| crystal | symmetry | system | method | remark | result |
|---|---|---|---|---|---|
| B3 Ta1 V1 (001) surface | Cmcm, No. 63 | film thickness 9.1 Å | TM | - | work function φ 4.62 eV |
| As3 Ga5 P1 Sb1 (010) surface | Imm2, No. 44 | film thickness 8.1 Å | HSE06 | - | ionization potential 5.10 eV |
| In1 Pd2 Pt1 | P4/mmm, No. 123 | - | PBEsol | - | bulk elastic modulus 191 GPa |
| Br6 Cs1 Mn1 Y1 (11-20) surface | P312, No. 149 | film thickness 14.0 Å | PBEsol | - | magnetic moment 0.56 μB/atom |
| Co5 Fe1 Hf4 Mn2 | C2/m, No. 12 | - | r2SCAN | doubtful | ΔHf -0.31 eV per atom |
| ordered YGa0.2Al0.8 (110) surface | P4/mmm, No. 123 | film thickness 10.1 Å | HISS | - | density of states within about 0.2 eV of the Fermi energy 0.419 states/eV per atom |
| ordered ScP0.5As0.5 | R-3m, No. 166 | selenium replacing phosphorus (SeP), 1 in every 13 substituted | LDA | doubtful: it includes the strain energy of another functional's geometry | energy of substitution -0.95 eV |
| Bi1 In5 Mg2 | Pbam, No. 55 | - | PET-MAD-S 1.6 (machine-learned potential) | - | minimum optical phonon frequency ω_min at the Γ point (imaginary modes negative) 14.62 cm^-1 |
| In3 N8 Sc4 Y1 | C2/m, No. 12 | carbon replacing nitrogen (CN) (next to 2 In, 2 Sc and 2 Y), 1 in every 16 substituted | HSE06 | doubtful: the run may have ended in a false, metastable or unconverged electronic or spin state | computed largest spacing between adjacent energy levels near the Fermi level 0.749 eV; computed energy separation between the highest filled and lowest empty states 0.000 eV; highest spin moment of any atom 0.469 Bohr magnetons |
| Y3BiTe2 | C2/m | - | r2SCAN | - | V/N 30.1 A^3/atom |
| PdIn | Pm-3m | Fe substituting for Pd, 12.5% Fe | r2SCAN | - | density of states within about 0.4 eV of the Fermi energy 0.334 states/eV per atom; spin polarisation in the vicinity of the Fermi level -7.19 %; highest spin moment of any atom 2.524 Bohr magnetons |
| MgZnTe2 | Pnma | neutral Zn vacancy, 32-atom cell, from the pure elements | LDA | doubtful: it includes the strain energy of another functional's geometry | E_f 2.40 eV |
| Ba2 Ir3 O9 | I23, No. 197 | antimony replacing iridium (SbIr), 1 in every 6 substituted | MACE-MPA-0 (machine-learned potential) | - | energy of substitution -2.06 eV |
| TaIrZn2 | I-4m2 | neutral Zn vacancy (site 2 of 2), 32-atom cell, from the pure elements | r²SCAN+rVV10 | - | E_f 0.67 eV |
| W2GeSi3 | Immm | - | r2SCAN | - | lattice constant a 4.585 Å; unit cell dimension b 7.895 Å; c-axis lattice parameter 9.174 Å; ρ 10.49 g/cc; mean nearest-neighbor separation 2.590 Å; minimum nearest-neighbour distance 2.560 Å |
| Ca1 Ir2 Zr1 | P4/mmm, No. 123 | - | v2-sregTM | - | density of states within about 0.2 eV of the Fermi energy 0.327 states/eV per atom; mean Fermi speed 7.248 10⁵ m/s |
| Sc5Co4Ga | P4/mmm | (110) surface, 6.6 Å film | HSE06 | doubtful: it includes the strain energy of another functional's geometry | surface energy γ 1.65 J/m^2 |
| Al1 In2 N6 Sc3 | P2/m, No. 10 | lead replacing indium (PbIn), 1 in every 4 substituted | HSE06 | - | computed largest spacing between adjacent energy levels near the Fermi level 0.271 eV; computed energy separation between the highest filled and lowest empty states 0.000 eV |
| Br2 Cl4 Cs2 V1 (100) surface | I4/mmm, No. 139 | film thickness 11.0 Å | LDA | doubtful: it includes the strain energy of another functional's geometry | surface energy γ 0.20 J/m^2 |
| alpha-MoB2 | P6/mmm | Al substituting for B, 1 in 16 | r2SCAN | - | lattice constant a 3.129 Å; c-axis lattice parameter 3.259 Å; average bond length at the dopant site (3 nearest neighbors) 2.009 Å; relative change in volume per atom 5.208 % |
| B2 Cr1 O6 Zn1 | R-3, No. 148 | neutral chromium vacancy defect (VCr), periodic cell with 40 atoms | r²SCAN+rVV10 | - | density of states within about 0.4 eV of the Fermi energy 0.265 states/eV per atom; spin polarisation in the vicinity of the Fermi level 96.55 %; net magnetic moment of the simulation cell (spin only) 2 Bohr magnetons; highest spin moment of any atom 1.712 Bohr magnetons |
| Ge11 Si1 | C2, No. 5 | - | r2SCAN | - | computed largest spacing between adjacent energy levels near the Fermi level 0.476 eV; computed energy separation between the highest filled and lowest empty states 0.476 eV |
| ordered Zr0.2Ti0.8 (100) surface | I4/m, No. 87 | film thickness 13.1 Å | PBEsol | - | surface energy γ 1.87 J/m^2 |
| Hf5 Rh1 Sb2 | I4/mcm, No. 140 | - | SOGGA | doubtful: it includes the strain energy of another functional's geometry | ΔHf -0.61 eV per atom |